{"compound": "Fe2Rh2Pt5", "space_group": "Fmmm", "method": "r²SCAN", "energy of formation [eV per atom]": -0.23}
{"compound": "rhombohedral MgPt6Zn8", "space_group": "R-3", "method": "r²SCAN", "energy of formation [eV per atom]": -0.50}
{"compound": "triclinic C10H7F3O3", "space_group": "P-1", "method": "r²SCAN+rVV10", "energy of formation [eV per atom]": -0.57}
{"compound": "FeTaNbO6", "space_group": "P42nm", "method": "r²SCAN+U", "energy of formation [eV per atom]": -2.78}
{"compound": "monoclinic Li2CrHf2S6", "space_group": "C2/m", "method": "r²SCAN", "energy of formation [eV per atom]": -1.59}
{"compound": "CaMnNb2N4", "space_group": "Cmcm", "method": "r²SCAN", "energy of formation [eV per atom]": -1.13}
{"compound": "K2SrZn2H8", "space_group": "R-3m", "method": "r²SCAN", "energy of formation [eV per atom]": -0.36}
{"compound": "monoclinic Tl2Cd(TeO3)2", "space_group": "C2/m", "method": "r²SCAN+rVV10", "energy of formation [eV per atom]": -1.06}
{"compound": "monoclinic Pb3(BO3)2", "space_group": "C2/m", "method": "r²SCAN+rVV10", "energy of formation [eV per atom]": -1.92}
{"compound": "Na3LiF4", "space_group": "Cmmm", "method": "r²SCAN", "energy of formation [eV per atom]": -2.97}
{"compound": "cubic Nb6GaGe", "space_group": "Pm-3", "method": "r²SCAN", "energy of formation [eV per atom]": -0.28}
{"compound": "monoclinic HfNbCoSi2", "space_group": "C2/m", "method": "r²SCAN", "energy of formation [eV per atom]": -0.76}
{"compound": "monoclinic InAlSnF6", "space_group": "Cm", "method": "r²SCAN+rVV10", "energy of formation [eV per atom]": -2.91}
{"compound": "rhombohedral Mg3ZrFe8", "space_group": "R3m", "method": "r²SCAN", "energy of formation [eV per atom]": 0.06}
{"compound": "orthorhombic Tl2SeO4", "space_group": "P212121", "method": "r²SCAN", "energy of formation [eV per atom]": -0.91, "measured": "Tl2SeO4 (Pnma): formation enthalpy = -151 kcal/mol, or -0.935 eV/atom (298 K)"}
{"compound": "monoclinic NaBa4F10", "space_group": "C2/m", "method": "r²SCAN", "energy of formation [eV per atom]": -3.73}